Simulation summary

Crystal	Space group	Method	Remark	E_f [eV atom⁻¹]
In2Ga2P3Bi	R3m, #160	AM05	doubtful: it includes the strain energy of another functional's geometry	-0.13